{"compound": "an extra La atom in hydrogenated amorphous carbon (a-C:H) with 36% H", "system": "Fermi level at mid-gap", "method": "r2SCAN+rVV10 on r2SCAN geometries", "remark": "not checked against measurements; the glass is a bond-switching model; no lower charge was tried", "most stable charge state [e]": 0.00}
{"compound": "(101)-oriented alpha-cristobalite SiO2 with 4.9 Q3 Si-OH surface sites per nm²", "system": "band of the Si-H stretch of SiH2 bonded to two O (2 modes per cell) at the reacting site after the step O-SiH2I* + H2O → O-SiH2(OH)* + HI (earlier: SiH2I2 binds at O-H and loses I as HI), cell area 1.6 nm²", "method": "GGA-PBEsol", "remark": "not checked against measurements; the product may have lower forms; rough, from few k-points", "infrared intensity (per cell, summed over both in-plane directions) [km/mol]": 160}
{"compound": "bare Ru(0001)", "system": "reaction Ru(dmbd)(CO)3 → Ru(dmbd)(CO)3* (between the inhibitors; Ru(dmbd)(CO)3 = tricarbonyl(2,3-dimethylbutadiene)ruthenium) at a full inhibitor layer of (dimethylamino)trimethylsilane (bound by SiMe3(NMe2) → SiC5H14N* + ½ H2; 1.9 per nm²), 1.57 nm² cell", "method": "optB88-vdW//r2SCAN+rVV10", "remark": "not checked against measurements; the inhibitors move aside, over an unknown barrier; the top may be a constrained point on the way into the layer", "transition-state energy (relative to the separated reactants) [eV]": 0.41, "activation barrier (from the adsorbed state) [eV]": 1.07}
{"compound": "acetic acid adsorbed on Si(100)-(2×1), with one NH2 and one H on each dimer, and every NH2 on the same side of the row", "system": "molecular adsorption, coverage 0.85 nm⁻²", "method": "r2SCAN+rVV10", "remark": "at best metastable, as a reacted form is lower in r2SCAN+rVV10", "net Bader charge on the adsorbate [e]": -0.08, "vacuum level shift on adsorption [eV]": -0.10}
{"compound": "gaseous Ge(NHMe)4", "system": "name: tetrakis(methylamino)germane", "method": "binary-encounter-Bethe (BEB) theory on Hartree-Fock orbitals with an ωB97M-V threshold", "remark": "not checked against measurements", "peak total electron-impact ionization cross section [Å²]": 24.0, "electron energy at the peak of the ionization cross section [eV]": 76}
{"compound": "SiCl3N(C(CH3)(NCH3))(CH3)* → SiCl2N(C(CH3)(NCH3))(CH3)* + Cl* on the Co/Si-terminated CoSi(100) surface", "method": "harmonic transition-state theory on optB88-vdW//rev-vdW-DF2", "remark": "the same calculation in rev-vdW-DF2 missed its lab check on barriers; DFT didn't follow the whole path", "log10 of the backward rate constant in s⁻¹ (300 °C, per site at unit coverages)": -4.2, "log10 of the reaction probability per collision from the gas (300 °C)": 0.0}
{"compound": "the reaction Al(C2H5)3* → Al(C2H5)2* + C2H5* on Al-terminated RuAl(100) precovered with 15.8 O per nm²", "system": "1.07 nm² cell", "method": "harmonic transition-state theory on r2SCAN+rVV10//rev-vdW-DF2", "remark": "the same calculation in rev-vdW-DF2 missed its lab check on clean surfaces' barriers; the surface itself rearranges; may include a further rebuilding of the surface; may be too fast, as any rise to the separated fragments isn't counted", "log10 of the reaction probability per collision from the gas (300 °C, if the layer doesn't block it)": 0.0}
{"compound": "amorphous InGaZnO4 of low density (5.53 g/cm³)", "system": "O atom (bonded to 2 Ga and 1 Zn; 3.86 Å from the defect) at interstitial H (charge -1; as a hydroxyl; nearest metals Zn at 2.6 Å, In at 2.8 Å, Ga at 2.9 Å, Ga at 2.9 Å and In at 3.1 Å)", "method": "HSE06 on r2SCAN geometries", "remark": "such values missed their lab check; a learned potential made the glass; it may ionize in a larger cell; metals trap two of the electrons, and in HSE06 such forms are almost never as stable as charge +1; the sign means little, as η is near 1", "quadrupole coupling C_Q of ¹⁷O [MHz]": -5.77}
{"compound": "the gas-phase dissociative electron attachment e⁻ + Zr(CH2tBu)Cl3 → Zr(CH2tBu)Cl2 + Cl⁻", "method": "PBE0-D3(BJ)//ωB97X-D3(BJ)", "remark": "not checked against measurements", "thermochemical threshold energy at 0 K [eV]": 1.56}
{"compound": "gas-phase reaction InEt2(hmds) + NH3 → InEt2(NH2) + SiMe3(NHSiMe3)", "system": "hmds: bis(trimethylsilyl)amido", "method": "transition-state theory on r2SCAN-D4//PBE0-D3(BJ)", "remark": "not checked against measurements; the saddle lies below the separated products; the barrier from the reactants' complex may be much higher", "log10 of the rate per molecule in s⁻¹ under 100 Pa of the co-reactant (200 °C)": 2.0, "log10 of the rate per molecule in s⁻¹ under 100 Pa of the co-reactant (300 °C)": 2.0, "log10 of the rate per molecule in s⁻¹ under 100 Pa of the co-reactant (400 °C)": 2.0}
{"compound": "reaction MoCl4* + Si* → MoCl3* + SiCl* on the Mo(110) surface", "method": "r2SCAN+rVV10//rev-vdW-DF2", "remark": "this method puts whole depositions too far uphill", "reaction energy (each species adsorbed separately) [eV]": 1.15}
{"compound": "bare Cu(111) slab", "system": "reaction C5H9O2* + H2O → tBuCOOH + OH* at a full inhibitor layer of pivalic acid (bound by tBuCOOH → C5H9O2* + ½ H2; 3.4 per nm²), A = 1.48 nm², P = 10 Pa", "method": "transition-state theory on r2SCAN+rVV10", "remark": "this method missed its lab check on layers' densities and losses; a higher saddle may lie on the way", "log10 of the net rate per site in s⁻¹, ignoring competing reactions (150 °C)": -2.0, "log10 of the net rate per site in s⁻¹, ignoring competing reactions (250 °C)": 0.4, "log10 of the net rate per site in s⁻¹, ignoring competing reactions (350 °C)": 1.3, "log10 of the net rate per site in s⁻¹, ignoring competing reactions (450 °C)": 2.0}
{"compound": "first intermediate (IM1) of the aqueous SiH(GeH3)(OH)-GeH3 + HF reaction (Si–Ge cleavage, SiGe cluster model)", "system": "3 further explicit waters, etchant at 1 mol/L, associative path; at this point: adduct", "method": "ωB97M-V/SMD//B3LYP-D4", "Si-Ge Wiberg bond order (bond to the leaving group)": 0.75, "intrinsic atomic orbital charge on the central Si [e]": 1.00, "intrinsic atomic orbital charge on the leaving Ge [e]": -0.02, "Si-F Wiberg bond order (new bond)": 0.38}
{"compound": "gaseous NiMe", "system": "name: methylnickel", "method": "ωB97M-V//ωB97X-D3(BJ)", "change in the cation's energy on relaxing from the neutral's geometry [eV]": -0.02}
{"compound": "hydroxylated (-111) surface of monoclinic HfO2 with 2.3 terminal and 2.3 bridging OH groups per nm²", "system": "N atom (bonded to 2 C and Hf; accepting an H bond from O; one of 2 alike) of intact adsorbed HfCp(NMe2)3, coverage 0.76 × 10¹⁴ cm⁻²", "method": "r2SCAN ΔSCF on r2SCAN+rVV10 geometries", "remark": "not checked against measurements", "core-level N 1s binding-energy shift (relative to N bonded to 2 C and Hf in gaseous HfCp(NMe2)3) [eV]": 0.15, "initial-state part of the N 1s shift (relative to N bonded to 2 C and Hf in gaseous HfCp(NMe2)3) [eV]": 1.12, "final-state (screening) part of the N 1s shift (relative to N bonded to 2 C and Hf in gaseous HfCp(NMe2)3) [eV]": -0.97}
{"compound": "wurtzite AlN with In on 12.5% of the cation sites and La on 12.5% of the cation sites", "system": "stress-free, one quasi-random Al36In6La6N48 cell", "method": "r2SCAN+rVV10", "remark": "not checked against measurements", "lattice constant a [Å]": 3.261, "lattice constant c [Å]": 5.212}
{"compound": "aqueous equilibrium [Ce(H2O)8]³⁺ + C6H5O7³⁻ ⇌ [Ce(C6H5O7)(H2O)6] + 2 H2O", "system": "ligand, in any protonation state: citrate", "method": "LC-ωPBE-D3(BJ)/SMD//B3LYP-D4 with no outer waters", "remark": "the same calculation in ωB97M-V/SMD missed its lab check; the method's mean absolute error on like measurements is 8.8 log units", "log10 of the binding constant at 25 °C": 19.8}
{"compound": "gas-phase dissociative ionization e⁻ + TiCl3(NEtMe) → TiCl3⁺ + NEtMe + 2 e⁻", "method": "B2GP-PLYP-D3(BJ)//ωB97X-D3(BJ)", "remark": "not checked against measurements", "thermochemical threshold energy at 0 K [eV]": 12.17}
{"compound": "pseudomorphic Pt/Rh(111)", "method": "rev-vdW-DF2", "remark": "the same calculation in r2SCAN+rVV10 missed its lab check on wetting; the program warned about an electronic state", "binding energy per atom of the first monolayer against free atoms (positive if bound) [eV]": 6.26}
{"compound": "N_i at the Σ5 (310)[001] STGB of CsCl-type RhAl", "system": "area per solute atom of 0.84 nm²", "method": "r²SCAN", "remark": "not checked against measurements", "Rice-Wang change in the work of separation per solute atom (negative if embrittling) (solute left where the cleavage finds it) [eV]": 0.53, "change in the work of separation per area (solute left where the cleavage finds it) [J/m²]": 0.10, "free-surface segregation energy from an interstitial site in bulk RhAl (negative if bound) (solute left where the cleavage finds it) [eV]": -2.23}
{"compound": "scandium trialuminide", "space_group": "Pm-3m", "system": "N bound to the Sc vacancy, N with 4 Al and 1 Sc neighbors, including Sc vacancy formation, chemical potentials from gaseous N2 for N and the pure element for Sc", "method": "r²SCAN", "remark": "not checked against measurements", "solution energy (without zero-point energy) [eV]": 1.56, "solution energy (with zero-point energy) [eV]": 1.57}
{"compound": "ZrO2(-111) (monoclinic, hydroxylated, bridging OH at 4.5 nm⁻²)", "system": "surface Zr atom (bonded to 6 O, and to O of the adsorbate; 1.6 Å below the adsorbate-free surface's top heavy atom; one of 2 alike) beside intact adsorbed hexafluoroacetylacetone (enol), coverage 0.75 × 10¹⁴ cm⁻²", "method": "PBEsol ΔSCF on r2SCAN+rVV10 geometries", "remark": "its lab check passed, but had no case like this; its calibration, in a metal, may not carry over; at best metastable, as a reacted form is lower; a bond of the surface opens; less sure for a transition metal in a compound", "core-level Zr 3d5/2 binding energy (from the vacuum level of the adsorbate-free surface, calibrated to one measured line) [eV]": 185.61}
{"compound": "Ruddlesden-Popper phase Sr2ZrO4", "system": "(001) thin film, -2% biaxial epitaxial strain, Pbca symmetry, a ≤ b along the ideal Ruddlesden-Popper cell axes", "method": "PBEsol on r2SCAN+rVV10 geometries", "remark": "not checked against measurements", "mean Born effective charge of Sr along a [e]": 2.35, "mean Born effective charge of Sr along b [e]": 2.35, "mean Born effective charge of Sr along c [e]": 2.70, "mean Born effective charge of Zr along a [e]": 5.85, "mean Born effective charge of Zr along b [e]": 5.85, "mean Born effective charge of Zr along c [e]": 4.92}
{"compound": "the aqueous equilibrium [ZnCl3(H2O)]⁻ + Cl⁻ ⇌ [ZnCl4]²⁻ + H2O", "method": "r2SCAN-D4/SMD//B3LYP-D4 with 12 explicit outer waters", "remark": "the same calculation in ωB97M-V/SMD missed its lab check; the method's mean absolute error on like measurements is 1.9 log units", "log10 of the binding constant at 25 °C": -2.3}
{"compound": "wurtzite GaN with Sc on 50% of the cation sites, with the dopants confined to every second basal plane", "system": "stress-free, Ga24Sc24N48 cell, single domain", "method": "r²SCAN", "remark": "not checked against measurements", "elastic constant C11 [GPa]": 267, "elastic constant C12 [GPa]": 120, "elastic constant C13 [GPa]": 119, "elastic constant C33 [GPa]": 209, "elastic constant C44 [GPa]": 58}
{"compound": "Ge-alloyed polar Pca2₁ ZrO2 with Ge on 6.25% of cation sites", "system": "(001) layer strained biaxially by -2%, random alloy modelled by a single Zr30Ge2O64 SQS, no domain walls, long axis as 1 and polarization direction as 3, fluorite taken as the nonpolar reference", "method": "r2SCAN+rVV10", "remark": "not checked against measurements", "piezoelectric constant d33,f of a clamped film (along its normal) [pm/V]": -3.19}
{"compound": "aluminum nitride", "system": "Ag_Al, charge-state-specific ground-state geometry", "method": "r²SCAN", "remark": "not checked against measurements", "relaxation volume (charge 0) [Å³]": 8.8, "slope of the formation energy with tensile biaxial strain in the (001) plane (charge 0) [meV/%]": -197, "slope of the formation energy with tensile strain under uniaxial stress along [100] (charge 0, minimum over orientations) [meV/%]": -112, "slope of the formation energy with tensile strain under uniaxial stress along [100] (charge 0, maximum over orientations) [meV/%]": -49}
{"compound": "CH3C* dissociation into CH3* and C* on the Si-terminated TaSi2(10-12) surface", "method": "RPBE//rev-vdW-DF2", "remark": "the surface itself rearranges", "activation barrier from the adsorbed reactant [eV]": 2.06}
{"compound": "a free-standing (100) film of 6 cation layers cut from β (C2/m) Ga2O3", "system": "indexed on a 12.2 × 3.0 × 5.8 Å cell, 2×1 cell, with 1 × (O added as a peroxide) on each face per 35 Å² cell", "method": "r2SCAN+rVV10", "remark": "not checked against measurements", "spacing between cation layers 1 and 2 (counted from the surface, mean of both faces) [Å]": 2.974, "spacing between cation layers 2 and 3 (counted from the surface, mean of both faces) [Å]": 2.944, "spacing between cation layers 3 and 4 (counted from the surface, mean of both faces) [Å]": 2.970}
{"compound": "amorphous In-Ga-O with In:Ga = 1:1", "system": "Ga atom (bonded to 4 O; to 5 O without the defect; 2.27 Å from the defect) at an O vacancy holding two H (charge +2; as one H on metal and a hydroxyl; the missing O was bonded to 1 In and 2 Ga; nearest metals In at 2.0 Å, Ga at 2.2 Å, Ga at 2.2 Å, Ga at 3.2 Å and In at 3.3 Å)", "method": "HSE06 on r2SCAN geometries", "remark": "such values missed their lab check; a learned potential made the glass; the structure isn't a minimum in HSE06", "quadrupole coupling C_Q of ⁷¹Ga [MHz]": 19.2}
{"compound": "cubic zinc-blende GaN with 16.7% of the cations substituted by Y", "system": "unstressed, disorder represented by a single Ga40Y8N48 quasirandom cell", "method": "HSE06 on r2SCAN+rVV10 geometries", "remark": "not checked against measurements", "highest filled level relative to the wurtzite phase's (aligned at the anions) [eV]": -0.05, "lowest empty level relative to the wurtzite phase's (aligned at the anions) [eV]": -0.13}
{"compound": "SiCl4* → SiCl3* + Cl* on the Si/Ti-terminated C54-TiSi2(131) surface (lattice parameters a < b < c)", "method": "rev-vdW-DF2", "remark": "not checked against measurements", "reaction energy (each species adsorbed separately) [eV]": -2.53}